First-principles data

formula & system & functional & remark & ionization potential [eV] \\
\hline
ordered W$_{0.5}$Mo$_{0.5}$Te$_{2}$ & two-dimensional (2D) nanosheet & DFT (PBE) & - & 4.7 \\
ordered AlTe$_{0.5}$Se$_{0.5}$ & two-dimensional (2D) nanosheet, +2% biaxial strain in its plane & PBE0@PBE & doubtful & 6.3 \\
Sc$_{2}$Ge$_{2}$S$_{5}$ & two-dimensional (2D) nanosheet & vdW-DF & - & 6.2 \\
AlCl3 & sheet, +1% biaxial strain in its plane & DFT (PBEsol) & - & 7.9 \\
PtPdSe2S2 & sheet, +0.5% uniaxial strain along a shortest lattice vector & PBEsol+SOC & doubtful & 5.7 \\
ordered W$_{0.5}$Mo$_{0.5}$Se$_{2}$ & two-dimensional (2D) nanosheet & PBE+SOC & - & 5.0 \\
ordered Hf$_{0.5}$Zr$_{0.5}$S$_{2}$ & two-dimensional (2D) nanosheet, +0.75% biaxial strain in its plane & hybrid DFT (HSE06) & - & 7.0 \\
ordered W$_{0.5}$Mo$_{0.5}$S$_{2}$ & two-dimensional (2D) nanosheet, +0.75% uniaxial strain in its plane, at right angles to a shortest lattice vector & DFT (PBEsol) & - & 5.8 \\
SnMgO2 & sheet & DFT (PBEsol) & doubtful & 3.8 \\
Al$_{6}$Se$_{5}$S & two-dimensional (2D) nanosheet & PBE0@PBE & - & 6.8 \\
WSeTe & sheet & DFT-LDA & doubtful & 4.7 \\
SnGeSSe & sheet & HSE06@PBE & - & 4.8 \\
MoSe2 & sheet, on the lattice of MoS2 & DFT (r2SCAN) & - & 5.3 \\
ZnSn$_{3}$O$_{4}$ & two-dimensional (2D) nanosheet & DFT (r2SCAN) & doubtful & 5.6 \\
ordered In$_{0.5}$Ga$_{0.5}$S & two-dimensional (2D) nanosheet & RPBE & doubtful & 6.3 \\
tungsten(IV) telluride (WTe$_{2}$) & two-dimensional (2D) nanosheet, +3% biaxial strain in its plane & DFT (PBEsol) & - & 4.9 \\